DFT results

r²SCAN+rVV10 shifted to the HSE06 gap gives Tl3NdBi2S6 (C2/m, #12) a zero-frequency electronic refractive index of 3.17, an electronic contribution to the dielectric constant of 10.0, a refractive index at a wavelength of 589 nm of 3.85, a zero-frequency electronic birefringence Δn(0) of 0.029, an optical birefringence at 589 nm of 0.042 and an energy at which direct absorption first reaches 1 per micrometre of 2.11 eV.

r²SCAN shifted to the HSE06 gap predicts that Ba2PuPoO6 (C2/m) has a zero-frequency electronic refractive index of 2.16, an electronic contribution to the dielectric constant of 4.68, a refractive index at a wavelength of 589 nm of 2.24, a zero-frequency electronic birefringence Δn(0) of 0.062, an optical birefringence at 589 nm of 0.090 and an energy at which direct absorption first reaches 1 per micrometre of 3.20 eV.

r²SCAN shifted to the HSE06 gap gives K2SrNb6Cl18 (R-3, #148) a zero-frequency electronic refractive index of 2.44, an electronic contribution to the dielectric constant of 5.97, a refractive index at a wavelength of 589 nm of 1.98, a zero-frequency electronic birefringence Δn(0) of 0.015, an optical birefringence at 589 nm of 0.112 and an energy at which direct absorption first reaches 1 per micrometre of 1.56 eV.

r²SCAN+U shifted to the HSE06 gap predicts that Zn2Co3O8 (P6_3mc, #186) has a zero-frequency electronic refractive index of 2.76, an electronic contribution to the dielectric constant of 7.62, a refractive index at a wavelength of 589 nm of 3.30, a zero-frequency electronic birefringence Δn(0) of 0.338, an optical birefringence at 589 nm of 0.615 and an energy at which direct absorption first reaches 1 per micrometre of 2.36 eV.